Formula	Space group	Case	Method	Result
Ba2Mg15Al2	R-3m	-	r2SCAN	D_calc 2.37 g/cc; formation energy ΔEcp relative to the most competing phases 27 meV atom⁻¹; atomization energy per atom 2.01 eV per atom; DOS at EF 0.32 per eV per atom
Ag2MgSiSe4	I-42m	-	derived from a search for surface states (r²SCAN)	surface-to-bulk band gap ratio (semilocal DFT) 100 %
Sr3W2O9	C2/c	cobalt in an interstitial position	r2SCAN	interstitial cobalt binding energy -3.14 eV; excess volume of the cell with one added Co atom over the pristine cell 14.5 Å^3; Co-induced change in net cell magnetic moment (one atom added) 1.01 Bohr magnetons
La32PN31	Pm-3m	-	r²SCANh	magnetization M 0.00 Bohr magnetons per atom